Tl4As3Bi (space group P-43m)
functional: PBEsol+D3(BJ)
density of states within about 0.2 eV of the Fermi level: 0.123 states/eV per atom

Mg2 Ni1 Zn3 (space group R-3m, rhombohedral)
functional: DFT-LDA
density of states within about 0.2 eV of the Fermi level: 0.299 states/eV per atom

Zr3TaC4 (space group Cmmm)
functional: optB88-vdW
density of states within about 0.2 eV of the Fermi level: 0.224 states/eV per atom

Ge2Si7C (space group R3m)
functional: vdW-DF3-opt2
density of states within about 0.2 eV of the Fermi level: 0.069 states/eV per atom

Au3 Cu5 (space group Cmmm, orthorhombic)
functional: BEEF-vdW
density of states within about 0.2 eV of the Fermi level: 0.311 states/eV per atom

hexagonal close-packed Ba
functional: HSE06 hybrid DFT
density of states within about 0.2 eV of the Fermi level: 1.284 states/eV per atom
mean Fermi velocity: 2.623 10⁵ m/s

Ni1 Si1 Zr1 (space group P-62m, hexagonal)
functional: HSE06 hybrid DFT
density of states within about 0.2 eV of the Fermi level: 0.316 states/eV per atom

Rh1 Sn2 (space group Fm-3m, cubic), +2% biaxial strain in the (001) plane, other dimensions held
functional: r2SCAN meta-GGA
density of states within about 0.2 eV of the Fermi level: 0.384 states/eV per atom
mean Fermi velocity: 8.533 10⁵ m/s
energy relative to the unstrained cell: 12.51 meV/atom
mean in-plane stress, positive in tension: 4.476 GPa